HISS gives a hydrogen interstitial defect in fluorite CaF2 (net spin 0 μB at charge +1 and 1 μB at charge 0) (remark: one charge is never the lowest (negative U); one vibration describes it poorly; other motions may carry the capture; from an extrapolated curve; such barriers missed their lab check, and real ones can be far lower) an activation barrier for capture of a hole at charge 0, Marcus model of 0.00 eV.
RPBE on r²SCAN+rVV10 geometries predicts that a polar orthorhombic Hf0.5Zr0.5O2(111) thin film (space group Pca2_1) with iridium (111) top and bottom electrodes shorted together (6 cation planes thick, ordered alloy, fcc Ir strained to fit the film, abrupt single-domain model, polarization counted from cubic fluorite, polarized from bottom to top, with one O vacancy just above cation plane 5 from the bottom (by its place in the cubic fluorite), on a site that is fourfold in the bulk, one per 45 Å², neutral cell) (remark: not checked against measurements) has an energy of vacancy formation (uncorrected, O2 reservoir at 0 K) of 4.66 eV.